Compound	Space group	Functional	Calculated band gap [eV]
tetragonal Zn₄PtO₅ (zinc platinum oxide)	#131	HSE06 hybrid DFT	0.43
triclinic Ga₄Mg₇PbAg₄Se₁₆	#1	HSEsol	1.62
tetragonal ZrHf₃Si₄O₁₆	#115	GW (G0W0 from r2SCAN)	7.53
tetragonal intermetallic Fe₁₅Pd₄₄Be	#83	r2SCAN meta-GGA	0.00